Formula & Space group & Theory & Density ρ [g/cm3] & Energy above the convex hull of competing phases [meV atom⁻¹] & Atomisation energy per atom [eV per atom] & observed \\
\hline
TlZnF3 & Pm-3m & r2SCAN+rVV10 & 7.88 & -13 & 3.72 & - \\
PbPtF$_{6}$ & R$\bar{3}$, rhombohedral & DFT-PBE & 7.54 & 21 & 3.71 & PbPtF6 (BaGeF6 type, R-3m): density = 7.98 g/cm³ (powder) \\